1. SrZn2MoN4 (P6522, no. 179): r²SCAN net magnetization 0.00 μ_B/atom
2. LiMoAsS (P63mc): r2SCAN+rVV10 net magnetization 0.00 μ_B/atom